{"formula": "dissociation of adsorbed CH3CCH into adsorbed CH2CCH and H on Ir(100)", "xc": "rev-vdW-DF2", "remark": "this method missed its lab check", "activation barrier relative to the adsorbed reactant [eV]": 0.63, "transition-state energy referenced to the vapor-phase reactant [eV]": -3.06}
{"formula": "reaction Ni(iPr-dad)2* → Ni(CH3CH(CH3)NCHCHNC(CH3)CH3)(iPr-dad)* + H* on Ni/Si-terminated NiSi(111) precovered with 7.8 Ni per nm²", "case": "1.54 nm² cell, iPr-dad: 1,4-diisopropyl-1,4-diazabutadiene", "xc": "rev-vdW-DF2", "remark": "this method missed its lab check on clean surfaces' barriers; the barrier may be too high, as the path starts above the reactants' lowest state", "activation barrier relative to the adsorbed reactant [eV]": 1.14, "transition-state energy referenced to the vapor-phase reactant [eV]": -1.81}
{"formula": "reaction Mo(CH2CHCH2)Cp(CO)2* → Mo(CH2CHCH2)(CO)2* + (Cp)* on Mo(110) precovered with 11.4 O per nm²", "case": "lateral cell area: 1.75 nm²", "xc": "optB88-vdW//rev-vdW-DF2", "remark": "the same calculation in rev-vdW-DF2 missed its lab check on clean surfaces' barriers; the layer rearranges into a higher form than its reference, and a lower one may exist; the layer has a lower arrangement that the search missed; a lower path may have been missed; only an estimate, as no saddle converged; DFT didn't follow the whole path", "activation barrier relative to the adsorbed reactant [eV]": 3.11}
{"formula": "splitting of chemisorbed CH3CH2CH3 into adsorbed CH3CHCH3 and a hydrogen adatom on Al-terminated NiAl(100)", "xc": "RPBE//rev-vdW-DF2", "remark": "the reactant is unbound in this method, so this means little", "activation barrier relative to the adsorbed reactant [eV]": 1.21}